{"formula": "trigonal Ba₃PbTa₂O₉", "sg": "#164", "xc": "MN15", "calculated band gap [eV]": 5.2}
{"formula": "tetragonal Ba₂ScAsS₅O", "sg": "#107", "xc": "DFT (PBEsol)", "volume [Å³/atom]": 21}